crystal, system, method, remark, result
bare Ru(0001), "reaction MoCl5 → MoCl5* (between the inhibitors) at a full inhibitor layer of butanethiol (bound by BuSH → C4H9S* + ½ H2; 5.7 per nm²), less one molecule per cell,, 1.57 nm² cell, gas at 10 Pa", transition-state theory on rev-vdW-DF2//r2SCAN+rVV10, "not checked against measurements; from a constrained structure, not a true saddle; the inhibitors move aside, over an unknown barrier; the top may be a constrained point on the way into the layer; with estimated vibrations", log10 of the rate constant of the reverse reaction in s⁻¹ at 400 °C 0.2; log10 of the reaction probability per impingement at T = 400 °C 0.0
"TiN(111), with a full layer of O in the places of the next N, and H on one O in three", "reaction O-H* + RuO4 → O* and (RuO4·H)*, 0.93 nm² cell, gas at 10 Pa", transition-state theory on optB88-vdW//r2SCAN+rVV10, r2SCAN+rVV10 missed its lab check on sticking probabilities, log10 of the rate constant of the reverse reaction in s⁻¹ at 250 °C 4.3; log10 of the reaction probability per impingement at T = 250 °C 0.0
a-Al₂O₃ slab with 7.2 surface OH per nm², "reaction O-[C3H9Si]* + Mo(NtBu)2(NMe2)2 → O-Mo(NtBu)2(NMe2)* + [C3H9Si]NMe2 (Mo(NtBu)2(NMe2)2 = bis(tert-butylimido)bis(dimethylamido)molybdenum) at a full inhibitor layer of (dimethylamino)trimethylsilane (bound by SiMe3(NMe2) + H* → SiC3H9* + C2H7N; 2.7 per nm²), A = 1.11 nm², P = 10 Pa", transition-state theory on rev-vdW-DF2//r2SCAN+rVV10, not checked against measurements; one patch of a glass that a learned potential made; the slab has a lower form; with estimated vibrations, log10 of the rate constant of the reverse reaction in s⁻¹ at 250 °C 4.8; log10 of the reaction probability per impingement at T = 250 °C -25.6
bare Mo(110), "reaction MoO2(acac)2 → C10H13MoO6* + H* (by C-H scission; MoO2(acac)2 = bis(acetylacetonato)dioxomolybdenum) at a full inhibitor layer of butanethiol (bound by BuSH → C4H9S* + ½ H2; 5.9 per nm²), less one molecule per cell,, 1.54 nm² cell, gas at 10 Pa", transition-state theory on rev-vdW-DF2//r2SCAN+rVV10, "not checked against measurements; a product has no bond to the surface, and might desorb; an unconfirmed saddle; with estimated vibrations", log10 of the rate constant of the reverse reaction in s⁻¹ at 250 °C 5.7
bare W(110), "reaction HfCp2Me2 → C12H15Hf* + H* (by C-H scission; HfCp2Me2 = bis(cyclopentadienyl)dimethylhafnium), 1.13 nm² cell, gas at 10 Pa", transition-state theory on r2SCAN+rVV10, this method missed its lab check on sticking probabilities; a higher saddle may lie on the way; a lower path may exist; other bonds change too; with estimated vibrations, log10 of the rate constant of the reverse reaction in s⁻¹ at 250 °C -18.4
bare Cu(111) slab, "reaction C3H7Cl2Si* → C3H7* + Cl2Si* at a full inhibitor layer of trichloro(propyl)silane (bound by Si(nPr)Cl3 → SiC3H7Cl2* + Cl*; 2.0 per nm²), 1.48 nm² surface unit cell", transition-state theory on r2SCAN+rVV10, this method missed its lab check on layers' densities and losses; an unconfirmed saddle; the products may lie far above their lowest places; with estimated vibrations, log10 of the rate constant of the reverse reaction in s⁻¹ at 250 °C 12.5
a-HfO₂ slab with 6.7 surface OH per nm², "reaction HfCl4 → HfCl3* + Cl* at a full inhibitor layer of (dimethylamino)trimethylsilane (bound by SiMe3(NMe2) + H* → SiC3H9* + C2H7N; 2.5 per nm²), less one molecule per cell,, A = 1.19 nm², P = 10 Pa", transition-state theory on ωB97M-V//r2SCAN+rVV10, not checked against measurements; an unconfirmed saddle; in the adsorbed product the ligand only bridges to the surface; one patch of a glass that a learned potential made; with estimated vibrations, log10 of the rate constant of the reverse reaction in s⁻¹ at 250 °C 4.9
amorphous Si₃N₄ with 4.3 × 10¹⁴ F/cm² and 4.3 × 10¹⁴ NH/cm², "reaction N-H* + HfCp(NMe2)3 → N-Hf(C5H5)(NMe2)2* + HNMe2 (HfCp(NMe2)3 = (cyclopentadienyl)tris(dimethylamido)hafnium), A = 1.16 nm², P = 10 Pa", transition-state theory on r2SCAN+rVV10, this method missed its lab check on sticking probabilities; crowded by its periodic images; its edge-sharing tetrahedra may be unusually reactive; one patch of a glass that a learned potential made; other bonds change too; the slab has a lower form, log10 of the rate constant of the reverse reaction in s⁻¹ at 250 °C 4.3; log10 of the reaction probability per impingement at T = 250 °C -6.4
Cu₂O(100) with 5.6×10¹⁴ cm⁻² bridging OH (copper native oxide model), "reaction O-H* + Hf(OtBu)4 → O-Hf(OtBu)3* + tBuOH (Hf(OtBu)4 = tetrakis(tert-butoxo)hafnium), A = 1.43 nm², P = 10 Pa", transition-state theory on HSE06-D3(BJ)//r2SCAN+rVV10, r2SCAN+rVV10 missed its lab check on sticking probabilities; crowded by its periodic images, log10 of the rate constant of the reverse reaction in s⁻¹ at 250 °C 5.9; log10 of the reaction probability per impingement at T = 250 °C 0.0
a-SiO₂ slab with 4.1 surface OH per nm², "reaction O-H* + Si(NCO)4 → O-Si(NCO)3* + HNCO, A = 1.45 nm², P = 10 Pa", transition-state theory on rev-vdW-DF2//r2SCAN+rVV10, this method missed its lab check on sticking probabilities; one patch of a glass that a learned potential made; the slab has a lower form, log10 of the rate constant of the reverse reaction in s⁻¹ at 250 °C 1.1; log10 of the reaction probability per impingement at T = 250 °C -10.4